DFT results

With revTPSS, we obtain for ScYO4 (space group Cm) a formation energy from the elements of -2.95 eV atom⁻¹.